Computed values

## OsB in P63/mmc, hexagonal
LDA results
TDDFT absorption depth at 30.4 nm: 22.4 nm
TDDFT absorption depth at 58.4 nm: 4.5 nm
R(30.4 nm) from TDDFT: 1.72 %
R(58.4 nm) from TDDFT: 43.7 %

## Cs2NaBiBr6 in Fm-3m, cubic
DD-RSH-CAM with spin-orbit coupling results
calculated DD-RSH-CAM direct–fundamental gap difference E_g,dir − E_g: 0.31 eV